Simulation summary

Within GGA-PBEsol, a two-dimensional (2D) nanosheet of ZrSnS4 (with the lattice vectors of ZrSnSe4) is found to have an electron affinity (EA) of 6.33 eV.
ZnTlGaO4 [R3m] was studied in GGA-PBEsol (remark: doubtful: the gap is so narrow that the bands may be inverted), where its electron band mass equals 0.10 mₑ.
YSc2Ga2N5 [Imm2] was studied in r2SCAN+rVV10+SOC, where its hole effective mass (harmonic mean over directions) equals 0.436 mₑ.
Within r2SCAN+D3(BJ), Bi2Sc4SeTe8 [Cm] is found to have an average Sc-site bond length (6 nearest neighbors) of 2.936 Å.
1T-tin diselenide [P-3m1] (+3% equibiaxial strain in (0001), other strain components zero) was studied in rev-vdW-DF2, where its ΔE vs. the undeformed cell equals 17.01 meV atom⁻¹ and its mean in-plane normal stress in the tension-positive convention equals 3.102 GPa.
Within GGA-PBE, a two-dimensional (2D) nanosheet of GeSb2SeTe3 is found to have a calculated smallest valence-to-conduction band gap at the same k-point of 0.781 eV.
Nb3Sn [Pm-3m] (+3.6% shear strain between [001] and [110]) was studied in DFT-LDA, where its N(E) within ~0.2 eV of E_F equals 0.988 states/eV per atom.
Within WC, TaNbC2 [P3m1] (on the lattice of TaNbN2) is found to have a N(E) within ~0.4 eV of E_F of 0.658 states/eV per atom.